First-principles data

Compound  System  Method  Remark  Core-level Zn 2p3/2 binding energy (from the vacuum level of the adsorbate-free surface, calibrated to one measured line) [eV]
hydroxylated wurtzite ZnO(0001), with 5.6 bridging OH per nm²  Zn atom (bonded to 2 C, and to O and 2 Zn of the surface) of intact adsorbed ZnEt2, coverage 0.92 per nm²  PBEsol ΔSCF on r2SCAN+rVV10 geometries  its lab check passed, but had no case like this; the slab has an unscreened polarization field; the slab's own field lowers the top's lines by roughly 0.2 eV against the substrate's; its calibration, in a metal, may not carry over; at best metastable, as a reacted form is lower; a bond of the surface opens  1025.10